Within r2SCAN, Mo-for-Si substitution at the (103)[010] symmetric tilt grain boundary in MoSi2 with the C11b structure (antisite coverage of 1 atom per 0.99 nm²) (remark: not checked against measurements) is found to have a minimum segregation energy over all sites, relative to a substitutional site in bulk MoSi2 (negative if bound) of -1.64 eV.